Relaxed structures from a DFT study of these cases:
- Zr in place of one Si atom in the top plane of the Co/Si-terminated CoSi2(110) surface
- Zr in place of one Si atom 1.9 Å below the Co/Si-terminated CoSi2(110) surface
- Zr in place of one Si atom 3.8 Å below the Co/Si-terminated CoSi2(110) surface

They can include metastable forms, forms that only their symmetry keeps from distorting, and reference structures, such as a clean host or a free molecule. Many lattices were held, and may come from another functional. Learned potentials proposed many of the starting structures, and made any amorphous part.

A slab (24 Co, 47 Si and 1 Zr atoms), relaxed in rev-vdW-DF2 with the first 24 atoms held:
72
Lattice="9.2596 0 0 -3.0865 8.73 0 0 0 23" pbc="T T F"
Si 0.772 1.091 5.5
Co 3.086 1.091 5.5
Si 5.401 1.091 5.5
Co 0 3.274 5.5
Si 2.315 3.274 5.5
Si 6.945 3.274 5.5
Si -0.772 5.456 5.5
Si 3.858 5.456 5.5
Co 6.173 5.456 5.5
Si 0.772 7.639 5.5
Co 3.086 7.639 5.5
Si 5.402 7.639 5.5
Co 0 0 7.39
Si 2.315 0 7.39
Si 6.945 0 7.39
Si -0.772 2.183 7.39
Si 3.858 2.183 7.39
Co 6.173 2.183 7.39
Si 0.772 4.365 7.39
Co 3.087 4.365 7.39
Si 5.401 4.365 7.39
Si -2.315 6.548 7.39
Co 0 6.548 7.39
Si 2.315 6.548 7.39
Si 0.774 1.093 9.282
Co 3.091 1.089 9.273
Si 5.409 1.094 9.294
Co 0.001 3.27 9.297
Si 2.319 3.277 9.293
Si 6.941 3.27 9.294
Si -0.774 5.449 9.279
Si 3.851 5.447 9.298
Co 6.171 5.458 9.27
Si 0.773 7.633 9.286
Co 3.084 7.636 9.286
Si 5.396 7.639 9.283
Si -2.298 6.568 11.138
Si -0.786 8.7 11.133
Si 6.931 0.001 11.19
Co 9.245 0.017 11.174
Si 3.846 2.167 11.176
Co 6.165 2.193 11.201
Si 8.481 2.193 11.201
Si 0.77 4.339 11.217
Co 3.088 4.348 11.201
Si 5.408 4.379 11.168
Co 0.013 6.515 11.168
Si 2.328 6.54 11.189
Co 3.046 1.03 12.985
Co 6.221 5.508 12.987
Si 0.789 7.622 13.05
Si 0.743 1.077 13.115
Si 5.361 1.105 13.102
Co -0.004 3.263 13.142
Si 2.343 3.262 13.126
Si 6.913 3.302 13.106
Si -0.714 5.468 13.147
Si 3.905 5.463 13.077
Co 3.09 7.637 13.071
Si 5.406 7.659 13.095
Co 3.376 4.254 14.949
Co 0.078 6.622 14.937
Si 2.245 0.028 14.982
Co 9.178 0.015 14.952
Si 6.832 0.067 14.974
Si 3.662 2.003 15.008
Si 8.276 2.126 14.958
Co 5.95 2.304 14.967
Si 5.631 4.593 15.03
Si 2.415 6.46 14.965
Si -2.235 6.575 14.964
Zr 0.82 4.235 15.317

A slab (24 Co, 47 Si and 1 Zr atoms), relaxed in rev-vdW-DF2 with the first 24 atoms held:
72
Lattice="9.2596 0 0 -3.0865 8.73 0 0 0 23" pbc="T T F"
Si 0.772 1.091 5.5
Co 3.086 1.091 5.5
Si 5.401 1.091 5.5
Co 0 3.274 5.5
Si 2.315 3.274 5.5
Si 6.945 3.274 5.5
Si -0.772 5.456 5.5
Si 3.858 5.456 5.5
Co 6.173 5.456 5.5
Si 0.772 7.639 5.5
Co 3.086 7.639 5.5
Si 5.402 7.639 5.5
Co 0 0 7.39
Si 2.315 0 7.39
Si 6.945 0 7.39
Si -0.772 2.183 7.39
Si 3.858 2.183 7.39
Co 6.173 2.183 7.39
Si 0.772 4.365 7.39
Co 3.087 4.365 7.39
Si 5.401 4.365 7.39
Si -2.315 6.548 7.39
Co 0 6.548 7.39
Si 2.315 6.548 7.39
Si 0.773 1.088 9.289
Co 3.09 1.087 9.299
Si 5.404 1.089 9.288
Co -0.004 3.268 9.31
Si 2.313 3.267 9.276
Si 6.947 3.271 9.288
Si -0.771 5.454 9.283
Si 3.857 5.451 9.283
Co 6.173 5.46 9.271
Si 0.771 7.636 9.286
Co 3.09 7.638 9.266
Si 5.405 7.649 9.29
Si 5.396 4.354 11.142
Si 2.31 6.536 11.133
Co 0 0.019 11.187
Si 2.33 0.002 11.212
Si 6.949 0 11.153
Si 3.844 2.152 11.223
Co 6.181 2.178 11.179
Si 0.761 4.345 11.217
Co 3.08 4.348 11.16
Co -0.004 6.539 11.172
Si -2.314 6.551 11.159
Si -0.748 2.221 11.25
Co 6.165 5.439 13.009
Co 3.075 7.624 12.987
Si 0.732 1.037 13.084
Co 3.032 1.08 13.144
Si 5.373 1.057 13.057
Si 2.371 3.338 13.068
Si 6.958 3.266 13.072
Si -0.78 5.432 13.058
Si 3.862 5.467 13.051
Si 0.77 7.615 13.089
Si 5.406 7.633 13.1
Co 0.054 3.3 13.2
Co 6.141 2.135 14.87
Si 5.391 4.343 14.91
Co 3.122 4.413 14.945
Co 0.089 6.417 14.896
Si -2.294 6.509 14.895
Si 3.87 8.659 14.923
Si 8.29 2.165 15.01
Si 2.418 6.574 14.983
Co -3.043 8.699 14.978
Si 3.994 2.113 15.073
Si -0.674 8.528 15.063
Zr 1.512 2.344 15.439

A slab (24 Co, 47 Si and 1 Zr atoms), relaxed in rev-vdW-DF2 with the first 24 atoms held:
72
Lattice="9.2596 0 0 -3.0865 8.73 0 0 0 23" pbc="T T F"
Si 0.772 1.091 5.5
Co 3.086 1.091 5.5
Si 5.401 1.091 5.5
Co 0 3.274 5.5
Si 2.315 3.274 5.5
Si 6.945 3.274 5.5
Si -0.772 5.456 5.5
Si 3.858 5.456 5.5
Co 6.173 5.456 5.5
Si 0.772 7.639 5.5
Co 3.086 7.639 5.5
Si 5.402 7.639 5.5
Co 0 0 7.39
Si 2.315 0 7.39
Si 6.945 0 7.39
Si -0.772 2.183 7.39
Si 3.858 2.183 7.39
Co 6.173 2.183 7.39
Si 0.772 4.365 7.39
Co 3.087 4.365 7.39
Si 5.401 4.365 7.39
Si -2.315 6.548 7.39
Co 0 6.548 7.39
Si 2.315 6.548 7.39
Si 0.762 1.078 9.304
Co 3.079 1.089 9.274
Si 5.396 1.097 9.29
Co 0 3.266 9.273
Si 2.316 3.276 9.29
Si 6.939 3.251 9.306
Co 6.179 5.437 9.284
Si -0.764 5.454 9.29
Si 3.858 5.456 9.288
Si 0.752 7.626 9.306
Co 3.067 7.638 9.285
Si 5.379 7.607 9.257
Co 6.131 8.67 11.147
Si 3.842 2.197 11.161
Co 6.146 2.167 11.214
Si 8.467 2.193 11.164
Si 0.791 4.354 11.161
Co 3.102 4.387 11.175
Si 5.412 4.363 11.196
Co -0.004 6.517 11.215
Si 6.94 6.528 11.185
Si 2.311 6.557 11.198
Si -0.755 8.713 11.164
Si 3.842 8.718 11.186
Co 3.204 1.097 13.043
Co -0.032 3.386 13.043
Si 2.371 3.351 13.132
Si 3.852 5.445 13.124
Co 6.177 5.444 13.081
Co 3.076 7.638 13.085
Zr 0.774 1.095 13.226
Si 5.489 1.118 13.186
Si 6.943 3.251 13.154
Si -0.775 5.547 13.187
Si 0.752 7.629 13.154
Si 5.368 7.589 13.152
Si 6.95 0.016 14.987
Si 3.814 2.142 15.008
Si 0.751 4.307 15.01
Co 3.106 4.389 15.033
Si 5.4 4.385 14.968
Si 2.332 6.547 14.965
Si -2.304 6.552 14.99
Co 6.162 2.219 15.06
Co 0.038 6.548 15.06
Si 2.455 0.005 15.154
Si -0.812 2.317 15.156
Co 6.138 8.678 15.174

A slab (24 Co, 47 Si and 1 Zr atoms), relaxed in rev-vdW-DF2 with the first 24 atoms held:
72
Lattice="9.2596 0 0 -3.0865 8.73 0 0 0 23" pbc="T T F"
Si 0.772 1.091 5.5
Co 3.086 1.091 5.5
Si 5.401 1.091 5.5
Co 0 3.274 5.5
Si 2.315 3.274 5.5
Si 6.945 3.274 5.5
Si -0.772 5.456 5.5
Si 3.858 5.456 5.5
Co 6.173 5.456 5.5
Si 0.772 7.639 5.5
Co 3.086 7.639 5.5
Si 5.402 7.639 5.5
Co 0 0 7.39
Si 2.315 0 7.39
Si 6.945 0 7.39
Si -0.772 2.183 7.39
Si 3.858 2.183 7.39
Co 6.173 2.183 7.39
Si 0.772 4.365 7.39
Co 3.087 4.365 7.39
Si 5.401 4.365 7.39
Si -2.315 6.548 7.39
Co 0 6.548 7.39
Si 2.315 6.548 7.39
Si 0.77 1.075 9.31
Co 3.099 1.109 9.275
Si 5.411 1.098 9.301
Co 0.001 3.265 9.282
Si 2.318 3.285 9.301
Si 6.926 3.258 9.305
Si 3.849 5.433 9.305
Co 6.151 5.424 9.284
Si -0.737 5.453 9.28
Si 0.757 7.632 9.31
Co 3.078 7.637 9.282
Si 5.386 7.671 9.28
Si 2.373 0.081 11.21
Si 3.846 2.165 11.216
Co 6.152 2.162 11.231
Si 8.438 2.277 11.179
Co 3.074 4.338 11.231
Si 5.368 4.317 11.241
Si 0.764 4.353 11.2
Si 2.421 6.532 11.179
Si 3.85 8.718 11.2
Co -0.026 0.122 11.266
Zr -2.299 6.569 11.314
Co 0.124 6.563 11.265
Co 3.099 1.109 13.11
Co -0.006 3.233 13.066
Co 3.051 7.619 13.066
Si 0.784 1.067 13.224
Si 5.406 1.087 13.177
Si 6.931 3.21 13.185
Si 2.31 3.276 13.177
Si 3.803 5.422 13.185
Si 0.745 7.642 13.224
Si -0.684 5.421 13.252
Co 6.124 5.386 13.287
Si 5.34 7.708 13.252
Si -2.254 6.633 14.948
Si -0.76 2.236 15.048
Si 5.29 4.206 15.024
Si 2.362 6.575 15.048
Co -0.01 0.028 15.097
Si 2.35 0.05 15.075
Si 3.823 2.132 15.063
Co 6.18 2.115 15.064
Si 0.699 4.291 15.054
Co 3.022 4.348 15.063
Co 0.03 6.547 15.097
Si 3.813 8.637 15.054
